Computed values

Si₆As₈Se₃ (space group P3m1) / TASK / calculated direct–fundamental bandgap difference (TASK) 0.41 eV